DFT results

* N3WY (R3c, No. 161), neutral vacancy on the Y sublattice (V_Y), calculated in a cell of 40 atoms: r²SCAN mean outward shift of the defect site's first shell of neighbours 0.128 Å, largest shift of a host atom 0.145 Å
* Sc3Te4 (Pbam, No. 55), neutral vacancy on the Sc sublattice (V_Sc) (site 2 of 2), calculated in a cell of 28 atoms: r²SCAN mean outward shift of the defect site's first shell of neighbours 0.019 Å, largest shift of a host atom 0.204 Å
* Fe2Ga2HfIr2Ti (P-4m2, No. 115), neutral antisite Hf on the Ti sublattice (Hf_Ti), calculated in a cell of 32 atoms: GGA-PBEsol mean outward shift of the defect site's first shell of neighbours 0.051 Å, largest shift of a host atom 0.052 Å
* Pd3PtSe8 (C2/m, No. 12), neutral vacancy on the Pd sublattice (V_Pd) (site 2 of 2), calculated in a cell of 36 atoms: r²SCAN+rVV10 (remark: doubtful: the cell, or its vacuum, may be too small for this result) mean outward shift of the defect site's first shell of neighbours 0.133 Å, largest shift of a host atom 0.379 Å
* AlCrHfRu (F-43m, No. 216), neutral vacancy on the Al sublattice (V_Al), calculated in a cell of 32 atoms: r²SCAN mean outward shift of the defect site's first shell of neighbours 0.008 Å, largest shift of a host atom 0.049 Å
* K2BaMo2O8 (R-3m), neutral O vacancy (2-fold site), 26-atom cell: r²SCAN mean outward shift of the defect site's first shell of neighbours 0.230 Å, largest shift of a host atom 0.230 Å
* Mo5Ta11 (Pm, No. 6), neutral antisite Mo on the Ta sublattice (Mo_Ta) (site 2 of 8), calculated in a cell of 32 atoms: r²SCAN (remark: doubtful: a label or description may not fit the structure that was computed) mean outward shift of the defect site's first shell of neighbours -0.014 Å
* C2N4NbTi5 (P3m1, No. 156), neutral vacancy on the C sublattice (V_C) (site 1 of 2), calculated in a cell of 48 atoms: r²SCAN mean outward shift of the defect site's first shell of neighbours 0.082 Å
* Al2InP3 (R3, No. 146), neutral vacancy on the P sublattice (V_P) (site 3 of 4), calculated in a cell of 48 atoms: r²SCAN mean outward shift of the defect site's first shell of neighbours -0.165 Å, largest shift of a host atom 0.859 Å
* C2TaTi3 (P6_3/mmc, No. 194), neutral antisite Ti on the Ta sublattice (Ti_Ta), calculated in a cell of 48 atoms: r²SCAN mean outward shift of the defect site's first shell of neighbours -0.004 Å, largest shift of a host atom 0.051 Å
* Ag10In3SnSb2 (Pm), neutral In vacancy (next to 10 Ag and 2 Sb), 32-atom cell: r²SCAN mean outward shift of the defect site's first shell of neighbours -0.080 Å, largest shift of a host atom 0.182 Å
* Pt3SSe2Te3 (Cm, No. 8), neutral antisite Se on the Te sublattice (Se_Te) (site 1 of 3), calculated in a cell of 27 atoms: r²SCAN+rVV10 mean outward shift of the defect site's first shell of neighbours -0.009 Å, largest shift of a host atom 0.053 Å
* MnSb4Se7 (C2/m, No. 12), neutral vacancy on the Sb sublattice (V_Sb) (7-fold site), calculated in a cell of 36 atoms: r²SCAN (remark: not the ground state) mean outward shift of the defect site's first shell of neighbours 0.122 Å, largest shift of a host atom 0.602 Å
* Sr4As2Te (I41/amd), neutral Te-on-As antisite, 28-atom cell: r²SCAN mean outward shift of the defect site's first shell of neighbours 0.189 Å, largest shift of a host atom 0.217 Å
* VNi14Ge (P4/mmm), neutral Ni vacancy (site 1 of 5), 32-atom cell: r²SCAN (remark: doubtful) mean outward shift of the defect site's first shell of neighbours -0.035 Å, largest shift of a host atom 0.046 Å
* F6NbV (Fm-3m, No. 225), neutral vacancy on the vanadium sublattice (v_V), calculated in a cell of 32 atoms: r²SCAN (remark: not the ground state) mean outward shift of the defect site's first shell of neighbours 0.122 Å, largest shift of a host atom 0.122 Å
* AuCa4Pd2 (R-3m, No. 166), neutral antisite Au on the Pd sublattice (Au_Pd), calculated in a cell of 28 atoms: r²SCAN mean outward shift of the defect site's first shell of neighbours 0.037 Å, largest shift of a host atom 0.056 Å
* InPd5 (R32, No. 155), neutral vacancy on the Pd sublattice (V_Pd) (next to 3 In and 9 Pd), calculated in a cell of 24 atoms: r²SCAN mean outward shift of the defect site's first shell of neighbours -0.035 Å, largest shift of a host atom 0.065 Å
* Ga6HfTi5 (Immm, No. 71), neutral antisite Hf on the Ga sublattice (Hf_Ga) (next to 4 Ga, 2 Hf and 6 Ti), calculated in a cell of 36 atoms: r²SCAN mean outward shift of the defect site's first shell of neighbours 0.029 Å, largest shift of a host atom 0.074 Å
* Mo3Se7TaTe (P3m1, No. 156), neutral antisite Se on the Mo sublattice (Se_Mo) (site 2 of 3), calculated in a cell of 36 atoms: r²SCAN+rVV10 mean outward shift of the defect site's first shell of neighbours 0.156 Å, largest shift of a host atom 0.213 Å
* C3Hf4N2Ta (Cm, No. 8), neutral vacancy on the N sublattice (V_N) (next to 4 Hf and 2 Ta), calculated in a cell of 30 atoms: r²SCAN mean outward shift of the defect site's first shell of neighbours 0.053 Å, largest shift of a host atom 0.086 Å
* Hf3N8VZr4 (R-3m, No. 166), neutral vacancy on the Zr sublattice (v_Zr) (site 2 of 2), calculated in a cell of 32 atoms: r²SCAN mean outward shift of the defect site's first shell of neighbours 0.093 Å, largest shift of a host atom 0.107 Å
* 6H hexagonal perovskite Ba3O9SrTa2, neutral antisite Sr on the Ba sublattice (Sr_Ba) (12-fold site), calculated in a cell of 30 atoms: r²SCAN mean outward shift of the defect site's first shell of neighbours -0.006 Å, largest shift of a host atom 0.141 Å
* InLa4Zn2 (R-3m, No. 166), neutral antisite La on the Zn sublattice (La_Zn), calculated in a cell of 28 atoms: GGA-PBEsol mean outward shift of the defect site's first shell of neighbours 0.093 Å, largest shift of a host atom 0.310 Å
* TiMoSe3Te (P3m1), neutral Te-on-Ti antisite, 24-atom cell: r²SCAN+D3(BJ) mean outward shift of the defect site's first shell of neighbours 0.172 Å, largest shift of a host atom 0.204 Å
* Zr2WSi2 (P4/mbm), neutral Zr vacancy, 30-atom cell: r²SCAN mean outward shift of the defect site's first shell of neighbours -0.126 Å, largest shift of a host atom 0.203 Å
* CuMoO4 (Cmcm, No. 63), neutral vacancy on the Mo sublattice (V_Mo), calculated in a cell of 36 atoms: r²SCAN mean outward shift of the defect site's first shell of neighbours -0.200 Å, largest shift of a host atom 0.778 Å
* NbCoP (P31m), neutral P vacancy (9-fold site), 27-atom cell: r²SCAN mean outward shift of the defect site's first shell of neighbours -0.098 Å, largest shift of a host atom 0.379 Å
* CdMg3O6Sn2 (Pm, No. 6), neutral vacancy on the Mg sublattice (V_Mg) (site 1 of 3), calculated in a cell of 24 atoms: HSE06+D3 mean outward shift of the defect site's first shell of neighbours 0.289 Å, largest shift of a host atom 1.326 Å
* Al9Cu2Pt4 (P-1, No. 2), neutral antisite Al on the Cu sublattice (Al_Cu), calculated in a cell of 30 atoms: r²SCAN mean outward shift of the defect site's first shell of neighbours 0.048 Å, largest shift of a host atom 0.117 Å
* As4Cu3NiSr2 (P-4m2, No. 115), neutral vacancy on the As sublattice (V_As) (site 2 of 3), calculated in a cell of 30 atoms: r²SCAN mean outward shift of the defect site's first shell of neighbours 0.058 Å, largest shift of a host atom 0.157 Å
* CdS3Se3Zn5 (Cm, No. 8), neutral vacancy on the Se sublattice (V_Se) (site 2 of 3), calculated in a cell of 36 atoms: HSE mean outward shift of the defect site's first shell of neighbours -0.253 Å, largest shift of a host atom 0.681 Å